First-principles data

| Crystal | System | Method | Remark | Result |
|---|---|---|---|---|
| orthorhombic Hf₀.₅Zr₀.₅O₂(100)/amorphous SiO₂ stack | O atom (bonded to 2 Hf at 2.12 to 2.20 Å and 2 Zr at 2.15 to 2.21 Å; 2.4 Å from the defect's centre; 5.2 Å into the orthorhombic Hf0.5Zr0.5O2 from the interface) at an O vacancy (charge -2; 5.9 Å into the orthorhombic Hf0.5Zr0.5O2 from the interface) in a stack | r²SCAN ΔSCF on HSE06 geometries | atoms' shifts narrowly missed their lab check; one small model of the interface; the alloy is an ordered stand-in | core-level O 1s binding-energy shift (relative to the mean line inside the orthorhombic Hf0.5Zr0.5O2 without the defect) -0.03 eV |
| amorphous Ga-Zn oxide (Ga:Zn = 1:5) | O atom (neighbours Ga at 1.85 Å (which has 4 O), Zn at 1.91 Å (4 O), Zn at 2.04 Å (4 O), Zn at 2.09 Å (4 O)), defect-free, quenched sample 5 | r²SCAN ΔSCF | not checked against measurements; a learned potential made the glass | core-level O 1s binding-energy shift (relative to its element's mean in the defect-free film) 0.41 eV |
| clean Cu(100) | O atom (in OH; bonded to H, and to 4 Cu of the surface; one of 2 alike) of reacted H2O2 (split into 2 × OH (on Cu)), at a coverage of 0.99/nm² | r²SCAN ΔSCF on r²SCAN+rVV10 geometries | not checked against measurements; other products may be lower | core-level O 1s binding-energy shift (relative to O bonded to H and O in gaseous H2O2, after adding the adsorbate-free surface's work function) -4.88 eV; initial-state part of the O 1s shift (relative to O bonded to H and O in gaseous H2O2, after adding the adsorbate-free surface's work function) -0.44 eV; final-state (screening) part of the O 1s shift (relative to O bonded to H and O in gaseous H2O2, after adding the adsorbate-free surface's work function) -4.44 eV |
| clean Ta(110) | O atom (bonded to H and C, and to Ta of the surface) of intact adsorbed acetylacetone (enol), at a coverage of 0.81/nm² | RPBE ΔSCF on r²SCAN+rVV10 geometries | not checked against measurements | core-level O 1s binding-energy shift (relative to O bonded to H and C in gaseous Hacac, after adding the adsorbate-free surface's work function) -0.34 eV |
| clean (-111)-oriented monoclinic HfO₂ surface | O atom (in C3H9OSi; bonded to Si, and to Hf of the surface) of reacted SiMe3(OH) (split into C3H9OSi (on Hf) and H (on O)), at a coverage of 0.76/nm² | HSE06 ΔSCF on r²SCAN+rVV10 geometries | not checked against measurements; other products may be lower | core-level O 1s binding-energy shift (relative to O bonded to H and Si in gaseous SiMe3(OH)) -2.93 eV |
| amorphous In-Ga-Zn oxide (In:Ga:Zn = 4:1:1) | O atom (neighbours In at 2.04 Å (which has 4 O), In at 2.07 Å (5 O), In at 2.15 Å (5 O); 2.82 Å from the defect) at interstitial H (charge -1; as H on metal; nearest metals Zn at 1.7 Å, In at 1.8 Å, Ga at 2.8 Å, In at 3.3 Å and In at 3.4 Å) | LAK ΔSCF on r²SCAN geometries | not checked against measurements; a learned potential made the glass; usually not the lowest form at this charge; without the cell's charged background, about 0.2 eV higher per unit of positive charge | core-level O 1s binding-energy shift (relative to its element's mean in the defect-free film) -0.09 eV |
| ZnO (zinc oxide) | S_{O}-Na_{Zn} complex, charge +1, atom: O with 1 S at 1.73 Å, 2 Zn at 2.06 to 2.08 Å and 1 Na at 2.19 Å, 1.6 Å from the defect | HSE06 ΔSCF on r²SCAN geometries | such values missed their lab check | core-level O 1s binding-energy shift (relative to the perfect crystal) 1.70 eV |
| monoclinic HfO₂(010) slab contacted on both sides by TiN(001), with a surplus of 7.5 O atoms nm⁻² | O atom (bonded to 3 Hf at 2.03 to 2.08 Å; 0.2 Å from the defect's centre; 4.2 Å into the monoclinic HfO2(010) from the electrode's outer plane) at an O vacancy (4.1 Å into the monoclinic HfO2(010) from the electrode's outer plane) in a stack | PBEsol ΔSCF on r²SCAN geometries | atoms' shifts narrowly missed their lab check; one small model of the interface; includes a wider rearrangement of the stack; atoms move off their sites; the defect has rebonded away from its first site; a lower structure may be missing; the shift's zero is unsure by a few tenths of an eV | core-level O 1s binding-energy shift (relative to the mean line 3 to 5.5 Å from the metal in the monoclinic HfO2(010) without the defect) 0.00 eV; initial-state part of the O 1s shift (relative to the mean line 3 to 5.5 Å from the metal in the monoclinic HfO2(010) without the defect) -0.06 eV; final-state (screening) part of the O 1s shift (relative to the mean line 3 to 5.5 Å from the metal in the monoclinic HfO2(010) without the defect) 0.06 eV |
| GeO₂-covered Ge(001) (model #2) | O atom (bonded to 2 Ge at 1.77 to 1.80 Å with an angle of 134°; 3.5 Å from the defect's centre; 0.3 Å into the Ge from the interface) at a Ge dangling bond (backed by three Ge) (charge -1; 2.0 Å into the Ge from the interface) in a stack | HSE06 ΔSCF | atoms' shifts narrowly missed their lab check; one small model of the interface | core-level O 1s binding-energy shift (relative to the same atom without the defect) -0.43 eV |
| amorphous InGa₃Zn₂O₈ capped with amorphous Al₂O₃ | O atom (bonded to 2 Al at 1.77 to 1.78 Å and 1 Ga at 1.83 Å; 2.4 Å from the defect's centre; 0.2 Å into the amorphous Al2O3 from the interface) at an O vacancy (charge 0; 1.9 Å into the amorphous Al2O3 from the interface) in a stack | PBEsol ΔSCF on HSE06 geometries | atoms' shifts narrowly missed their lab check; one small model of the interface | core-level O 1s binding-energy shift (relative to the same atom without the defect) 0.25 eV; initial-state part of the O 1s shift (relative to the same atom without the defect) 0.38 eV; final-state (screening) part of the O 1s shift (relative to the same atom without the defect) -0.13 eV |
| bare hexagonal La₂O₃(0001) surface | surface O atom (bonded to 4 La; 1.0 Å below the adsorbate-free surface's top heavy atom) beside reacted Si2H6 (split into SiH3 (on O) and SiH3 (on La)), at a coverage of 0.83/nm² | PBEsol ΔSCF on r²SCAN+rVV10 geometries | its lab check passed, but had no case like this; the substrate's O line converged slowly; other products may be lower; a little less sure, as it converged slowly | core-level O 1s binding-energy shift (relative to the substrate's own line) -0.18 eV |
| bare Mo(110) | O atom (bonded to C and Si, and to Mo of the surface; one of 2 alike) of intact adsorbed SiPh(OMe)3, coverage 0.65 per nm² | r²SCAN ΔSCF on r²SCAN+rVV10 geometries | not checked against measurements | core-level O 1s binding-energy shift (relative to O bonded to C and Si in gaseous SiPh(OMe)3, after adding the adsorbate-free surface's work function) 0.16 eV; initial-state part of the O 1s shift (relative to O bonded to C and Si in gaseous SiPh(OMe)3, after adding the adsorbate-free surface's work function) 2.66 eV; final-state (screening) part of the O 1s shift (relative to O bonded to C and Si in gaseous SiPh(OMe)3, after adding the adsorbate-free surface's work function) -2.50 eV |